Crystal	Theory	Result
Cu3Sn(001) on top of NdSe2(100)	r2SCAN+rVV10	shortest distance across 2.55 Å; interface dipole -0.15 eV
FeCo(110) on top of ScAlN2(110) [wurtzite (10-10)]	r2SCAN+rVV10	shortest distance across 2.00 Å; interface dipole 2.23 eV
Fd-3m Si(111) on P3221 CaIr2P2(0001)	r2SCAN+rVV10	shortest distance across 2.28 Å
Cr(111) on top of GeSb2Te4(0001)	r2SCAN+rVV10	shortest distance across 2.71 Å; interface dipole -0.62 eV
Cr(111) on top of Ti2GaC(0001)	r2SCAN+rVV10	shortest distance across 2.51 Å
Ru2B3(10-12) on top of ScAlN2(010) [wurtzite (10-10)]	r2SCAN+rVV10	shortest distance across 1.39 Å; interface dipole 2.72 eV
Ti5Si3(10-10) on top of Si2N2O(110)	r2SCAN+rVV10	shortest distance across 2.12 Å; interface dipole -0.54 eV
InGaAs2(001) [zincblende (100)] on top of Si(100)	r2SCAN+rVV10	shortest distance across 2.41 Å; interface dipole -0.84 eV